Compound, Case, Method, Remark, Initial-state Ga 1s binding-energy shift (relative to its element's mean in the defect-free film) [eV], Initial-state Ga 1s binding-energy shift (relative to the same atom without the defect) [eV]
amorphous form of InGaZnO4, "Ga atom (bonded to 4 O; 2.58 Å from the defect) at an O vacancy holding two H (charge +2; as one H on metal and a hydroxyl; the missing O was bonded to 1 Ga and 3 Zn; nearest metals Zn at 1.8 Å, Zn at 1.9 Å, Zn at 2.7 Å, Ga at 3.1 Å and In at 3.4 Å)", r2SCAN meta-GGA, "not checked against measurements; a learned potential made the glass; without the cell's charged background, about 0.2 eV higher per unit of positive charge; with the core hole its sign may differ", 0.54, 0.33